Computed values

Q: What does SevenNet-l3i5 (machine-learned potential) give for Mg2TiGeO6 [R3]?
A: The mean atomic volume is 10 Å3/atom.

Q: What does DFT-PBE give for a sheet of W3S5Te (remark: doubtful)?
A: The EA is 3.3 eV.

Task: estimate the rev-vdW-DF2 result for a neutral Be-site vacancy in SiS2-type beryllium chloride (cell size N_atoms = 30).
Answer: calculated largest gap near EF 5.888 eV and calculated energy gap between occupied and unoccupied states 0.419 eV

Q: What does DFT-PBEsol give for W substituting for Nb (site 2 of 2) in KBa2Nb3O9 [P-3m1] (16.7% W)?
A: The lattice constant a is 5.711 Å, the unit-cell parameter c is 6.999 Å, the mean dopant-site bond length (CN = 6) is 1.987 Å and the relative change in mean atomic volume is -0.688 %.

Q: What does PET-MAD-S 1.6 (machine-learned potential) give for TiGeO₄ [Cmmm, No. 65]?
A: The mean atomic volume is 10 Å3/atom.

Task: estimate the PET-OMat-S+D3(BJ) (machine-learned potential) result for a two-dimensional crystal of bismuth telluroiodide [P3m1, No. 156] (1-layer-thick film).
Answer: heat of formation -0.4 eV per atom

Task: estimate the r2SCAN+rVV10 result for a neutral Te-site vacancy (site 2 of 4) in ordered InTe₀.₅Se₀.₅ [P1, No. 1] (32-atom supercell, referenced to the pure elements) (remark: doubtful: it relaxed to a cell whose proportions differ from the given one's by over 8%).
Answer: ΔEf 1.9 eV

Measurements on MgSiO3 (enstatite, Pbca) find a formation enthalpy of -1547.8 kJ/mol (298 K).
Task: estimate the DFT-PBEsol result for LiNbO3-type magnesium metasilicate.
Answer: heat of formation -2.8 eV per atom

Task: estimate the DFT-PBEsol result for Sc3BiO4Se2 [Amm2].
Answer: me* 0.80 m0

Q: What does LAK give for GaIn₂AlTe₃Se [Immm, No. 71] (remark: doubtful: it includes the strain energy of another functional's geometry)?
A: The heat of formation is -0.2 eV per atom.

Task: estimate the DFT-r2SCAN result for a neutral Mg antisite on the Zn site in ordered Mg₀.₅Zn₀.₅O [C2/m, No. 12] (32-atom supercell, referenced to the pure elements) (remark: doubtful: it includes the strain energy of another functional's geometry).
Answer: ΔEf -2.9 eV

Task: estimate the DFT-PBEsol result for ZrSi₃C₄ [P3m1, No. 156].
Answer: lattice constant a 3.193 Å, unit-cell parameter c 10.64 Å, density ρ 3.952 g/cm3, average nearest-neighbor distance ⟨dNN⟩ 1.926 Å and average distance from Zr to its 4 nearest neighbors 2.116 Å

Task: estimate the DFT (LDA) result for a two-dimensional crystal of 1T-hafnium diselenide [P-3m1, No. 164] (1-layer-thick film).
Answer: heat of formation -1.3 eV per atom

Q: What does rSCAN give for a (11-20)-oriented surface of InAg [P3m1, No. 156] (thickness t = 6.2 Å) (remark: doubtful: it includes the strain energy of another functional's geometry)?
A: The surface energy σ is 0.5 J m⁻².

Task: estimate the DFT-PBE result for an O dopant on a N site in La₂NP [R-3m, No. 166] (in-plane biaxial strain of +1%, (0001) orientation (pseudocubic {111}), 1-in-7 substitution).
Answer: lattice constant a 4.025 Å, unit-cell parameter c 19.69 Å, mean dopant-site bond length (CN = 6) 2.775 Å and relative change in mean atomic volume -0.426 %

Q: What does SevenNet-0 (machine-learned potential) give for the (100) surface of Hf2CSi [Imm2] (4.6 Å film)?
A: The surface energy σ is 2.0 J m⁻².

Task: estimate the DFT-PBE result for Pt₂TiZrSi₄ [Pm, No. 6] (remark: doubtful: the average over energy may be far from the value at the Fermi level itself, and can even change the other way).
Answer: density of electronic states g(E) within roughly 0.4 eV on either side of the Fermi level 0.425 states/eV per atom

Q: What does DFT-r2SCAN give for a Sr dopant on a K site (14-fold site) in trigonal Cr₂NaK₃O₈ (on 1 of 6 sublattice sites)?
A: The net spin magnetisation per cell is 1 μ_B and the maximum spin magnetic moment on a single atom is 0.672 μ_B.

Experiment gives CdTe (cubic, F-43m) an electron affinity of 4.28 eV.
Q: What does RPBE give for the (110) surface of zinc-blende CdTe [F-43m] (11.7 Å film)?
A: The EA is 3.8 eV.

Q: What does DFT-PBEsol give for a neutral Si-site vacancy (site 2 of 2) in Ge₂Si [P3m1, No. 156] (cell size N_atoms = 24)?
A: The net spin magnetisation per cell is 0.081 μ_B and the maximum spin magnetic moment on a single atom is 0.010 μ_B.

In experiments on ZnGeP2 (I-42d), a = 5.465 Å and the density is 4.17 g/cm³ (chalcopyrite).
Q: What does DFT-PBE give for chalcopyrite-type zinc germanium phosphide?
A: The lattice constant a is 5.500 Å, the unit-cell parameter c is 10.85 Å, the density ρ is 4.049 g/cm3, the average nearest-neighbor distance ⟨dNN⟩ is 2.365 Å and the average distance from P to its 4 nearest neighbors is 2.370 Å.

Q: What does DFT-PBEsol give for Mn6CuAlC2 [P4/mmm]?
A: The density of electronic states g(E) within roughly 0.4 eV on either side of the Fermi level is 0.870 states/eV per atom, the spin polarisation of the electronic states near the Fermi level is -12.22 % and the maximum spin magnetic moment on a single atom is 2.241 μ_B.

Task: estimate the SevenNet-l3i5 (machine-learned potential) result for a vanadium dopant on a Ta site (3-fold site) in Nb₂Ta₂C₃ [R3m, No. 160] (on 1 of 8 sublattice sites).
Answer: substitution energy 0.3 eV

Q: What does r2SCAN+D3(BJ) give for a neutral Nb antisite on the W site in MoW₂NbSe₈ [P-6m2, No. 187] (cell size N_atoms = 36)?
A: The mean outward displacement of first-shell atoms from the defect site is 0.035 Å and the maximum displacement of a host atom from its unrelaxed position is 0.043 Å.